Calculations on a neutral Zn-site vacancy (site 3 of 3) in Be2HgTe6Zn3 (Cm, #8) (simulation box of 36 atoms) with DFT-HSE06 (remark: doubtful: the run may have ended in a false, metastable or unconverged electronic or spin state) yield a computed largest Eg near the Fermi energy of 1.752 eV and a computed energy gap between occupied and unoccupied states of 0.000 eV.